DFT results

According to RPBE, a single Cu adatom on Mo(110) with Au in a quarter of its top layer (remark: the same calculation in r2SCAN+rVV10 missed its lab check on metal adatoms; the added element's arrangement is assumed) has a ΔE$_{ads}$ from the free atom (negative = exothermic) of -2.916 eV.
According to r2SCAN+rVV10, a single Mo adatom on Ru(0001) with Cu in a quarter of its top layer (remark: this method missed its lab check on metal adatoms; the program warned about an electronic state; the slab's magnetism may be an artefact; the added element's arrangement is assumed) has a ΔE$_{ads}$ from the free atom (negative = exothermic) of -5.186 eV.
According to PBEsol, an isolated Mo adatom on Cu(111) with 25% Si in the top layer (remark: the same calculation in r2SCAN+rVV10 missed its lab check on metal adatoms; functionals disagree on its spin; the added element's arrangement is assumed) has a ΔE$_{ads}$ from the free atom (negative = exothermic) of -3.196 eV.
At the r2SCAN+rVV10 level, a single Cu adatom on Co(0001) under 3% of biaxial tension (remark: this method missed its lab check on metal adatoms) shows a ΔE$_{ads}$ from the free atom (negative = exothermic) of -3.339 eV.
According to PBEsol, a Cu monomer on Nb(110) (remark: the same calculation in r2SCAN+rVV10 missed its lab check on metal adatoms) has a ΔE$_{ads}$ from the free atom (negative = exothermic) of -3.708 eV.
According to RPBE, an individual Ru adatom on Ti(0001) at +3% (tensile) in-plane biaxial strain (remark: the same calculation in r2SCAN+rVV10 missed its lab check on metal adatoms) has a ΔE$_{ads}$ from the free atom (negative = exothermic) of -6.331 eV.
According to RPBE, a single Mo adatom on W(110) covered by one pseudomorphic Au layer (remark: the same calculation in r2SCAN+rVV10 missed its lab check on metal adatoms; the added element's arrangement is assumed) has a ΔE$_{ads}$ from the free atom (negative = exothermic) of -2.151 eV.
According to HSE06+D3(BJ)//r2SCAN+rVV10, a lone Mn ad-atom directly on AlN(10$\bar{1}$0), with no layer in between (remark: the same calculation in r2SCAN+rVV10 missed its lab check on metal adatoms) has a ΔE$_{ads}$ from the free atom (negative = exothermic) of -2.084 eV.
At the r2SCAN+rVV10 level, a single Cu adatom on monolayer MoS2 (remark: this method missed its lab check on metal adatoms) shows a ΔE$_{ads}$ from the free atom (negative = exothermic) of -1.780 eV.
According to rev-vdW-DF2, a single Mo adatom on bare ZrN(100) (remark: the same calculation in r2SCAN+rVV10 missed its lab check on metal adatoms; the program warned about an electronic state) has a ΔE$_{ads}$ from the free atom (negative = exothermic) of -3.436 eV.
According to r2SCAN+rVV10, an adsorbed Ir monomer on fully Cl-capped Si(111) (one Cl per topmost Si) (remark: this method missed its lab check on metal adatoms; it lies within the top layers, so is no ordinary adatom; may depend on the cell and k-mesh) has a ΔE$_{ads}$ from the free atom (negative = exothermic) of -5.710 eV.
At the RPBE level, a Ta monomer on Pt(111) (remark: the same calculation in r2SCAN+rVV10 missed its lab check on metal adatoms) shows a ΔE$_{ads}$ from the free atom (negative = exothermic) of -7.456 eV.
According to rev-vdW-DF2, an isolated Cu adatom on the clean, W-terminated WC(0001) surface (remark: the same calculation in r2SCAN+rVV10 missed its lab check on metal adatoms) has a ΔE$_{ads}$ from the free atom (negative = exothermic) of -3.391 eV.
At the r2SCAN+rVV10 level, a single Ru adatom on Ir(111) covered by one pseudomorphic Rh layer (remark: this method missed its lab check on metal adatoms; the added element's arrangement is assumed) shows a ΔE$_{ads}$ from the free atom (negative = exothermic) of -4.638 eV.
According to r2SCAN+rVV10, a single Rh adatom on Rh(111) with 25% of the surface-layer atoms replaced by Ge (remark: this method missed its lab check on metal adatoms; the slab's magnetism may be an artefact; the added element's arrangement is assumed) has a ΔE$_{ads}$ from the free atom (negative = exothermic) of -4.373 eV.
At the RPBE level, a lone Ni ad-atom directly on TiN(100), with no layer in between (remark: the same calculation in r2SCAN+rVV10 missed its lab check on metal adatoms; the program warned about an electronic state) shows a ΔE$_{ads}$ from the free atom (negative = exothermic) of -2.184 eV.
According to r2SCAN+rVV10, a single Zn adatom on Zn(0001) (remark: this method missed its lab check on metal adatoms) has a ΔE$_{ads}$ from the free atom (negative = exothermic) of -0.494 eV.
According to HSE06+D3(BJ)//r2SCAN+rVV10, a single Cu adatom on monolayer h-BN (remark: the same calculation in r2SCAN+rVV10 missed its lab check on metal adatoms) has a ΔE$_{ads}$ from the free atom (negative = exothermic) of -0.244 eV.
At the PBEsol level, a Ru monomer on Ag(110) (remark: the same calculation in r2SCAN+rVV10 missed its lab check on metal adatoms; the adatom is metastable, as it's lower once it enters or rearranges the surface) shows a ΔE$_{ads}$ from the free atom (negative = exothermic) of -4.126 eV.
At the r2SCAN+rVV10 level, a single Si atom adsorbed on the pristine β-Si$_{3}$N$_{4}$(0001) surface (remark: not checked against measurements; the adatom is metastable, as it's lower once it enters or rearranges the surface; the program warned about an electronic state; the surface is metastable, as it has a lower form) shows a ΔE$_{ads}$ from the free atom (negative = exothermic) of -4.856 eV.
At the rev-vdW-DF2 level, a lone F ad-atom directly on GaN(10$\bar{1}$0), with no layer in between (remark: not checked against measurements) shows a ΔE$_{ads}$ from the free atom (negative = exothermic) of -3.879 eV.
According to RPBE, an Al monomer on Pd(111) (remark: the same calculation in r2SCAN+rVV10 missed its lab check on metal adatoms; the slab's magnetism may be an artefact) has a ΔE$_{ads}$ from the free atom (negative = exothermic) of -4.233 eV.